{"compound": "MgZnO₂, Pmc2₁ phase, with 6.25% of O replaced by Cl (2.6 × 10^21 cm^-3)", "system": "ordered alloy, periodic array of neutral dopants, site beside 2 Mg and 2 Zn, at the undoped r2SCAN lattice, site symmetry m, no spin-orbit coupling", "method": "HSE06 on r2SCAN geometries", "remark": "this method missed its lab check; another form is close in energy, and other methods may prefer it", "a-axis optical mass m*_opt (undoped host, rigid bands, same electron concentration) [m_e]": 0.567, "optical effective mass along b of the undoped host in the rigid-band approximation at the same electron concentration [m_e]": 0.584, "optical effective mass for E ∥ c (pure host, rigid bands, equal electron count) [m_e]": 0.574}